compound & case & functional & mean length of the bonds involved in the stretch [Å] & interatomic force constant along the bond axis, from the Cartesian Hessian [eV/Å²] \\
\hline
low-cristobalite SiO2(101) (single-silanol coverage: 4.9 nm⁻²) & band of the Mo-O stretch of O bonded to Mo (one mode per cell) at the reacting site before the step O-MoOCl3* + H2S → O-MoOCl2(SH)* + HCl (earlier: MoOCl4 binds at O-H and loses Cl as HCl), 1.6 nm² cell & r2SCAN+rVV10 & 1.652 & 55.6 \\